First-principles data

Within HSE06 hybrid DFT, a neutral O interstitial in Zr5Ti3N4 (space group Pmm2) (36-atom cell) is found to have a density of states N(E) averaged over approximately EF ± 0.4 eV of 0.359 states/eV per atom.
A neutral P-on-Fe antisite in Ta4FeP (space group P4/mcc) (24-atom cell) was studied in r2SCAN+rVV10, where its density of states N(E) averaged over approximately EF ± 0.4 eV equals 0.665 states/eV per atom.
orthorhombic Zr3FeN (space group No. 63) was studied in DFT (PBEsol), where its Debye temperature from elastic wave velocities equals 457.1 K.
orthorhombic La4CoBi2 (space group No. 65) was studied in HSE06 hybrid DFT, where its theoretical VBM–CBM gap equals 0.00 eV.
orthorhombic Y3Cu3AlIn2 (space group No. 38) was studied in PET-OMat-S (machine-learned potential), where its modulus of rigidity (Hill average) equals 42.67 GPa, its aggregate Young's modulus Y (VRH) equals 107.8 GPa, its largest normal-mode wavenumber at the simulation cell's Brillouin-zone center equals 245.8 cm⁻¹, its mixing energy relative to YCuIn and YCuAl in the P-62m structure equals 2.458 meV/atom, its isotropic Poisson ratio (VRH) equals 0.263 and its aggregate compressional wave velocity VP equals 4.546 km/s.
NiSnSb2 (space group P3m1) was studied in HSE06 hybrid DFT, where its theoretical VBM–CBM gap equals 0.00 eV.
Within r2SCAN meta-GGA, monoclinic Mn3Ir2Se8 (space group No. 12) (remark: not the ground state) is found to have a magnetic moment of 0.85 μB per atom.
the (100) orthorhombic CdHg4S2Se3 surface (space group No. 44) (4.3 Å film) was studied in HSE06 hybrid DFT, where its theoretical minimum direct energy gap equals 2.032 eV.
orthorhombic HfZrNb2Sn2 (space group No. 42) was studied in PET-OMat-S (machine-learned potential), where its modulus of rigidity (Hill average) equals 37.69 GPa, its aggregate Young's modulus Y (VRH) equals 102.6 GPa, its elastic stiffness constant C11 equals 141.6 GPa, its elastic stiffness constant C12 equals 123.3 GPa, its elastic stiffness constant C13 equals 89.05 GPa and its elastic stiffness constant C33 equals 229.6 GPa.
Within DFT (PBEsol), Ge substituting for C in Zr8C3N4O (space group R-3m) (1 in 6) is found to have a substitutional energy of 3.57 eV.
SrMg2O3 (space group Immm) was studied in rigid-ion Morse (force field), where its modulus of rigidity (Hill average) equals 54.15 GPa, its aggregate Young's modulus Y (VRH) equals 139.7 GPa, its isotropic Poisson ratio (VRH) equals 0.290, its aggregate compressional wave velocity VP equals 6.689 km/s, its polycrystalline shear wave velocity equals 3.636 km/s and its Debye temperature from elastic wave velocities equals 521.1 K.
the (010) orthorhombic KCNS surface (6.6 Å film) was studied in DFT (PBEsol), where its nearest-neighbor distance averaged over all atoms equals 1.685 Å, its vertical distance between the film's topmost and bottommost nuclei equals 5.536 Å and its separation of the closest pair of atoms equals 1.185 Å.
The v_V[0] defect in orthorhombic Sr3VN3 (space group No. 63) (28-atom cell) was studied in r2SCAN+rVV10, where its net spin magnetisation per cell equals 3 μ_B and its maximum local spin moment equals 0.514 μ_B.
The (110) surface of PtPdZn4 (space group C2/m) (13.4 Å film) was studied in r2SCAN meta-GGA, where its theoretical VBM–CBM gap equals 0.00 eV.
rhombohedral VFeF6 (space group No. 148) was studied in r2SCAN meta-GGA, where its a equals 5.090 Å and its c-axis lattice parameter equals 13.43 Å.
monoclinic Ca2LaTaO6 (space group No. 7) was studied in r2SCAN+D3(BJ)-ATM, where its theoretical widest band gap in the vicinity of the Fermi level equals 4.574 eV and its theoretical electronic gap between occupied and empty levels equals 4.574 eV.
the (001) orthorhombic Zr6NO2 surface (space group No. 58) (9.7 Å film) was studied in HSE06 hybrid DFT, where its density of states N(E) averaged over approximately EF ± 0.2 eV equals 0.517 states/eV per atom.
Within PET-OMat-S (machine-learned potential), monoclinic Nb4Pd4Si3Ge (space group No. 6) is found to have a mean atomic volume of 15.5 Å3/atom.
the (11-20) rhombohedral HfInSe2 surface (space group No. 160) (7.2 Å film) was studied in r2SCAN meta-GGA, where its WF equals 4.18 eV.
The (311) surface of Cr (space group Im-3m) (5.5 Å film) was studied in r2SCAN meta-GGA, where its γ_surf equals 3.96 J m-2. When Cr (bcc, Im-3m) is measured, the mean surface energy is 2.2 J/m².
Cs2NaTiBr6 (space group Fm-3m) was studied in DFT (PBEsol), where its magnetic moment equals 0.10 μB per atom.
Within HSE06 hybrid DFT, the Ge_P defect in monoclinic KNbP2O8 (space group No. 15) (1 in 8) is found to have an average nearest-neighbor distance at the 4-coordinate dopant site of 1.752 Å and a volumetric strain based on volume per atom of 1.842 %.
the (100) tetragonal LaPdBi2 surface (space group No. 129) (9.3 Å film) was studied in SCAN+rVV10, where its theoretical VBM–CBM gap equals 0.00 eV.
Within DFT (PBEsol), the (100) monoclinic Ag4ZnIn2 surface (space group No. 12) (17.4 Å film) is found to have a density of states N(E) averaged over approximately EF ± 0.2 eV of 0.292 states/eV per atom.